TiNi2Si (P63/mmc), on the lattice of ScNi2Si by r2SCAN → mean nearest-neighbor separation 2.429 Å, average of the 8 shortest interatomic distances from the Ti site 2.666 Å
Pt2CoAl3 (P4/mmm, tetragonal), +1.5% [110] uniaxial strain, lateral dimensions fixed by r2SCAN → mean nearest-neighbor separation 2.568 Å, shortest center-to-vertex distance in the Co coordination polyhedron 2.464 Å, longest Co–X distance (X = first-shell neighbor) 2.489 Å
Ag2TlBiI4Br2 (P1), on the lattice of Na2TlBiI4Br2 by r2SCAN → mean nearest-neighbor separation 2.881 Å, average of the 6 shortest interatomic distances from the Ag site 3.190 Å
BaSrTiNbO6 (F-43m), on the lattice of BaSrZrNbO6 by r2SCAN → mean nearest-neighbor separation 2.231 Å, average of the 6 shortest interatomic distances from the Ti site 2.064 Å
HfPdAgAl (F-43m), on the lattice of HfPdAgIn by r2SCAN → mean nearest-neighbor separation 2.869 Å, average of the 8 shortest interatomic distances from the Al site 2.869 Å
Mg2NbO3 (C2/m, monoclinic), in the unit cell of Mg2VO3 by PBEsol → mean nearest-neighbor separation 2.051 Å, average of the 6 shortest interatomic distances from the Nb site 2.245 Å
K2HfRuO6 (Fm-3m), on the lattice of K2NbRuO6 by r2SCAN → mean nearest-neighbor separation 2.081 Å, average of the 6 shortest interatomic distances from the Hf site 2.042 Å
Si3CSn2 (Imm2, orthorhombic), +1.5% equibiaxial strain in (100), other strain components zero by r2SCAN → mean nearest-neighbor separation 2.339 Å, shortest center-to-vertex distance in the C coordination polyhedron 2.120 Å, longest C–X distance (X = first-shell neighbor) 2.333 Å